We ran r²SCAN+rVV10 on r²SCAN geometries on (111) cleavage with S replacing Si atoms at the fracture plane in Si (space group Fd3̄m, cubic) (S coverage 1.95 atoms nm⁻² or 1 per 4 primitive 1×1 cells, no net cell charge, cleavage through a 2.36 Å interlayer gap) (remark: not checked against measurements) and found that its change in the rigid work of separation per S atom (from the pure crystal's) is -0.51 eV, its peak traction (in rigid separation, estimated at r2SCAN's peak opening) is 23.3 GPa and its relative change in the peak traction (from the pure crystal's, estimated at r2SCAN's peak opening) is 2.4 %.

We ran RPBE on rescaled r²SCAN geometries on cleavage through a sheet of S on Mo sites in the (110) plane of Mo (space group Im-3m) (3.56 S per nm² or 1 per 4 primitive cells of the plane, neutral cell, cut between atomic planes 2.23 Å apart) (remark: not checked against measurements) and found that its change in the rigid work of separation per S atom (from the pure crystal's) is -2.07 eV, its peak traction (in rigid separation, estimated at r2SCAN's peak opening) is 27.4 GPa and its relative change in the peak traction (from the pure crystal's, estimated at r2SCAN's peak opening) is -22.2 %.